Computed values

InBSb2 [R3m, rhombohedral] by LAK (remark: doubtful: it includes the strain energy of another functional's geometry) => energy of formation 0.38 eV/atom
SiGeF8 [C2/m] by PBE+D3(BJ) => energy of formation -2.60 eV/atom
Fe3Au3O8 [R32, rhombohedral] by DFT (PBEsol) => energy of formation -0.57 eV/atom
ordered WSe0.75Te1.25 [P3m1, trigonal] by rev-vdW-DF2 => energy of formation -0.21 eV/atom
Hf3VCN3 [I4mm] by DFT (LDA) (remark: doubtful: it includes the strain energy of another functional's geometry) => energy of formation -1.66 eV/atom
ordered CuIn0.5Al0.5O2 [P2/m, monoclinic] by MACE-MPA-0 (machine-learned potential) => energy of formation -1.68 eV/atom
NaLaHf2O6 [Cmmm, orthorhombic] by DFT (r2SCAN) => energy of formation -3.48 eV/atom
Hf2TiNb4N7 [Imm2, orthorhombic] by PET-MAD-S 1.6 (machine-learned potential) => energy of formation -1.51 eV/atom
LaRe2SiC [Cmcm] by PW91 (remark: doubtful: it includes the strain energy of another functional's geometry) => energy of formation -0.44 eV/atom
ZrNbMoN3 [P21/m, monoclinic] by DFT (PBE) (remark: doubtful: it includes the strain energy of another functional's geometry) => energy of formation -1.08 eV/atom
ordered Hf0.5Zr0.5N [P-6m2, hexagonal] by DFT (LDA) (remark: doubtful: it includes the strain energy of another functional's geometry) => energy of formation -2.16 eV/atom
Mg4SnSiO8 [F-43m] by DFT (PBEsol) => energy of formation -2.43 eV/atom